First-principles data

a-Si3N4 with an areal density of 4.3 per nm² for NH2 and 4.3 per nm² for NH, reaction N-H* + Ru(tmm)(CO)3 → N-Ru(CO)3(tmm·H)* (Ru(tmm)(CO)3 = tricarbonyl(trimethylenemethane)ruthenium) at a full inhibitor layer of CF3COOH (bound by CF3COOH + NH2* → C2O2F3* + NH3; 3.4 per nm²), in-plane cell area 1.16 nm², pressure of the gas 10 Pa | transition-state theory on rev-vdW-DF2//r2SCAN+rVV10 (remark: not checked against measurements; from a constrained structure, not a true saddle; its edge-sharing tetrahedra may be unusually reactive; one patch of a glass that a learned potential made; the product can fall back, so it assumes a further step that takes 1 s; the slab has a lower form; the true top may be higher; with estimated vibrations) | log10(net TOF / s⁻¹) at 150 °C, without competing reactions -25.6 | log10(net TOF / s⁻¹) at 250 °C, without competing reactions -23.3 | log10(net TOF / s⁻¹) at 350 °C, without competing reactions -21.7
amorphous SiO2 surface with an OH density of 4.1 nm⁻², reaction O-[C3H9Si]* + MoO2Br2 → O-MoOBr2(O[C3H9Si])* at a full inhibitor layer of (dimethylamino)trimethylsilane (bound by SiMe3(NMe2) + H* → SiC3H9* + C2H7N; 2.8 per nm²), in-plane cell area 1.45 nm², pressure of the gas 10 Pa | transition-state theory on r2SCAN+rVV10 (remark: not checked against measurements; one patch of a glass that a learned potential made; the product can fall back, so it assumes a further step that takes 1 s; the slab has a lower form; with estimated vibrations) | log10(net TOF / s⁻¹) at 250 °C, without competing reactions -12.3 | log10(net TOF / s⁻¹) at 400 °C, without competing reactions -11.9 | log10(net TOF / s⁻¹) at 550 °C, without competing reactions -12.3
Ru (0001), bare, reaction Ru(EtCp)2 → C14H17Ru* + H* (by C-H scission; Ru(EtCp)2 = bis(ethylcyclopentadienyl)ruthenium) at a full inhibitor layer of iodoethane (bound by EtI → C2H4* + I* + ½ H2; 2.5 per nm²), in-plane cell area 1.57 nm², pressure of the gas 10 Pa | transition-state theory on r2SCAN+rVV10 (remark: not checked against measurements; assumes that the H is carried off; the inhibitors move aside, over an unknown barrier; with estimated vibrations) | log10(net TOF / s⁻¹) at 150 °C, without competing reactions -2.6 | log10(net TOF / s⁻¹) at 250 °C, without competing reactions -2.4 | log10(net TOF / s⁻¹) at 350 °C, without competing reactions -2.3